Calculated properties

bare silicon (001) wafer surface, 2×1 reconstructed, reaction AsH2C(CH3)3(g) → AsHC(CH3)3* + H* (dissociative adsorption) at the two atoms of one dimer (bare Si and bare Si), slab model with a 2.36 nm² lateral cell; r2SCAN+rVV10; d(As–Si) at the TS (bond formed): 2.39 Å; d(H–Si) at the TS (bond formed): 2.14 Å; transition-state interatomic distance of the As–H bond broken in the reaction: 1.64 Å; lower bound on the imaginary vibrational wavenumber of the transition state: 749 cm-1
clean Si(001)-(2×1) with one Sn atom in the nearest equivalent top-layer site not bonded to the reaction site, reaction AsH3(g) → AsH2* + H* (dissociative adsorption) at the two atoms of one dimer (bare Si and bare Si), slab model with a 2.36 nm² lateral cell; r2SCAN+rVV10; d(As–Si) at the TS (bond formed): 2.41 Å; d(H–Si) at the TS (bond formed): 2.15 Å; transition-state interatomic distance of the As–H bond broken in the reaction: 1.64 Å; lower bound on the imaginary vibrational wavenumber of the transition state: 852 cm-1
clean Si0.5Ge0.5(001)-(2×1) at the in-plane lattice constant of Si (−2.0% strain), reaction AsH3(g) → AsH2* + H* (dissociative adsorption) at the two atoms of one dimer (bare Si and bare Si), slab model with a 2.36 nm² lateral cell; r2SCAN+rVV10 (remark: one random arrangement of the alloy); d(As–Si) at the TS (bond formed): 2.40 Å; d(H–Si) at the TS (bond formed): 2.13 Å; transition-state interatomic distance of the As–H bond broken in the reaction: 1.64 Å; lower bound on the imaginary vibrational wavenumber of the transition state: 846 cm-1